{"formula": "BC2P", "sg": "No. 17", "xc": "PW91", "theoretical smallest direct gap [eV]": 0.874}